Calculated properties

Within BEEF-vdW, a (110) slab of Ca2LaZn3 (P4/mmm) (10.2 Å film) is found to have an E_vac − EF of 3.14 eV. A (001) slab of SrZnGa2 (Cmcm) (6.7 Å film) was studied in DFT (PBEsol), where its E_vac − EF equals 2.62 eV. Within HISS, the (001) surface of LaZnAl (Pnma) (11.2 Å film) is found to have an E_vac − EF of 2.84 eV. Within r2SCAN+rVV10, a two-dimensional (2D) nanosheet of Ni2PTe2 (P63/mmc) (2 layers) is found to have an E_vac − EF of 4.50 eV. Within hybrid DFT (HSE06), a (10-10) slab of Ni7Cu2 (P-62m) (5.9 Å film) (remark: doubtful) is found to have an E_vac − EF of 4.26 eV. The (100) surface of Y2Pd2In (P4/mbm) (3.8 Å film) was studied in DFT (r2SCAN), where its E_vac − EF equals 3.22 eV. A (11-20) slab of MgGa (P-6m2) (7.9 Å film) was studied in DFT (PBEsol), where its E_vac − EF equals 3.27 eV. Within DFT (r2SCAN), a (010) slab of Cu4ZnAl (C2/m) (7.0 Å film) is found to have an E_vac − EF of 4.40 eV. The (110) surface of LiTl (Pm-3m) (21.7 Å film) was studied in rev-vdW-DF2, where its E_vac − EF equals 3.76 eV. A (001) slab of CoPt (P4/nmm) (21.7 Å film) was studied in DFT-LDA, where its E_vac − EF equals 5.66 eV. Within DFT (r2SCAN), a (001) slab of ordered Sn0.5Ge0.5 (Pmma) (18.5 Å film, hydrogen-capped) is found to have an E_vac − EF of 4.55 eV. A (100) slab of SrRhGa (P4/nmm) (17.4 Å film) was studied in hybrid DFT (HSE06), where its E_vac − EF equals 2.74 eV. Within DFT (r2SCAN), a (10-10) film of Y3NiIn5 (about 13 Å thick (on the ordered crystal's own axes), with Tl for the outermost In) is found to have an E_vac − EF of 3.67 eV. A (010) slab of RuAgO4 (P-1) (9.6 Å film) was studied in DFT (PBEsol), where its E_vac − EF equals 5.51 eV. Within DFT (r2SCAN), a (010) slab of LaZn5Ga2 (Immm) (14.1 Å film) is found to have an E_vac − EF of 4.12 eV. A (11-20) slab of CoPt3Ni3 (R3m) (6.6 Å film) was studied in DFT-LDA, where its E_vac − EF equals 4.94 eV. Within DFT-LDA, a (100) slab of V-phase Sc2AlSi2 (9.8 Å film) is found to have an E_vac − EF of 3.72 eV. The (001) surface of NbCo (Pnma) (7.5 Å film) was studied in DFT (r2SCAN), where its E_vac − EF equals 4.07 eV. Within SCAN+rVV10, Se substituting for Br in a sheet of LaBr2 (1 in 24) (remark: doubtful: the cells may differ in a second way, such as a distortion that only some of them made, so their differences needn't come from the stated change) is found to have an E_vac − EF of 4.07 eV. The (110) surface of Mo4Cr (I4/m) (14.6 Å film) was studied in HISS, where its E_vac − EF equals 3.89 eV. Within DFT (r2SCAN), a thin (110)-oriented layer of PdSn (about 10 Å thick, with Si for the outermost Sn) is found to have an E_vac − EF of 4.46 eV. The (100) surface of LaZn3Si (I4mm) (6.2 Å film) was studied in vdW-DF2, where its E_vac − EF equals 3.28 eV. The (10-11) surface of ZnIr2Sn2 (P-3m1) (12.4 Å film) was studied in hybrid DFT (HSE06), where its E_vac − EF equals 4.63 eV. A (101) slab of Ca3Mg4 (I4/mmm) (11.1 Å film) was studied in TASK, where its E_vac − EF equals 2.98 eV. Within DFT-LDA, a (100) slab of Ni2Si (P4/nmm) (8.5 Å film) is found to have an E_vac − EF of 5.04 eV. As measured, Ni2Si (Pnma) has a work function of 4.79 eV (polycrystal). The (0001) surface of TiCu3 (P63/mmc) (8.3 Å film) was studied in HISS, where its E_vac − EF equals 4.43 eV. Within hybrid DFT (HSE06), a (010) slab of Ti2Ta4Nb (P-1) (6.1 Å film) is found to have an E_vac − EF of 3.92 eV. Within DFT (r2SCAN), a (100) slab of YMnGe (P4/nmm) (11.8 Å film) (remark: doubtful) is found to have an E_vac − EF of 3.67 eV. A thin (10-10)-oriented layer of Ca2Ag (about 7 Å thick, with Sr for the outermost Ca) was studied in HSEsol, where its E_vac − EF equals 2.51 eV. Within BLYP, a (100) slab of Pd2Zn3Al2 (C2/m) (8.7 Å film) is found to have an E_vac − EF of 4.20 eV. Within DFT (r2SCAN), a (100) slab of Ir2Pt (I4/mmm) (8.2 Å film) is found to have an E_vac − EF of 5.13 eV. A (11-20) slab of Mg6Pd2Zn (P-3m1) (9.2 Å film) was studied in rev-vdW-DF2, where its E_vac − EF equals 3.91 eV.